formula  space group  case  functional  remark  formation enthalpy [eV/atom]  observed
YAl5N6  P-3m1, no. 164  -  PET-OMAD-S (machine-learned potential)  -  -1.31  -
CuAl2-type AgIn2  -  -  SevenNet-0 (machine-learned potential)  -  -0.05  -
Y3Sc2GaN6  P3m1  -  DFT (PBE)  -  -1.43  -
TiPdGe  P-62m  -  DFT (PBEsol)  -  -0.75  -
bismuth disulfide  Pa-3, no. 205  -  PET-OMat-S (machine-learned potential)  doubtful: it includes the strain energy of another functional's geometry  0.02  -
Ta2WPtSe8  P3m1, no. 156  -  PBE+D3(BJ)  -  -0.51  -
Mg2H2SnO5  Imm2, no. 44  -  TPSS  doubtful: it includes the strain energy of another functional's geometry  -1.80  -
TaNbP2  P4/mmm, no. 123  -  PET-OMAD-S (machine-learned potential)  -  -0.59  -
InAgO  Cmme  -  DFT (PBE)  doubtful: it includes the strain energy of another functional's geometry  -0.27  -
Re2Se3Te  Pmn21, no. 31  -  PET-OMat-S (machine-learned potential)  doubtful: it includes the strain energy of another functional's geometry  0.01  -
Au2Ag3Pd3In2  Pm  Pm order with 42% unlike pairs  DFT (PBEsol)  -  -0.12  -
SnPb3  P-4m2, no. 115  -  DFT-LDA  doubtful: it includes the strain energy of another functional's geometry  0.27  -
Rh2Cu  I4/mcm  -  DFT (PBE)  -  0.28  -
Rh6AgNi  P-6m2, no. 187  -  DFT-LDA  doubtful: it includes the strain energy of another functional's geometry  0.23  -
SbVC2  P63mc  -  DFT (PBE)  -  0.78  -
Na2Mn2AsSb  P4mm, no. 99  -  DFT (PBEsol)  not the ground state  -0.17  -
VTiCN  P4/mmm, no. 123  -  DFT (PBEsol)  doubtful: it includes the strain energy of another functional's geometry  -1.12  -
hafnium oxide  Pca21, no. 29  -  DFT (PBE)  doubtful: it includes the strain energy of another functional's geometry  -3.59  HfO2 (monoclinic, P21/c): formation enthalpy = -1144.7 kJ/mol (298 K)
DyLaNi2C4  Amm2, no. 38  -  DFT (PBEsol)  -  -0.35  -
PbGeSiO6  P2, no. 3  -  DFT (PBEsol)  doubtful: it includes the strain energy of another functional's geometry  -1.45  -
ScInN2  P4/mmm, no. 123  -  WC  -  -1.09  -
BaCr4O8  R-3, no. 148  -  PBE+U  -  -2.35  -
GeSi7C4  P3m1, no. 156  -  r2SCAN meta-GGA  doubtful: it includes the strain energy of another functional's geometry  0.17  -
AlIn5N6  P31m, no. 157  -  DFT (PBE)  -  -0.13  -
PtNi2  I4/mmm  -  DFT (PBEsol)  -  -0.03  -
TlGaSeTe  P-6m2, no. 187  -  PET-OMat-S+D3(BJ) (machine-learned potential)  -  -0.24  -
Ag2PbAsI  P3m1, no. 156  -  DFT (PBEsol)  -  -0.11  -
W3MoSe8  P-6m2, no. 187  -  LAK  doubtful: it includes the strain energy of another functional's geometry  -0.53  -
In4PAs2Sb  Pmm2, no. 25  -  r2SCAN meta-GGA  doubtful: it includes the strain energy of another functional's geometry  -0.33  -
Hf3TiO8  P4/mmm, no. 123  -  r2SCAN meta-GGA  -  -3.53  -
CaMgGe  F-43m, no. 216  -  r2SCAN meta-GGA  -  -0.57  -
InGaAlP3  P3m1, no. 156  started as P3m1 (form 1)  DFT (PBE)  -  -0.40  -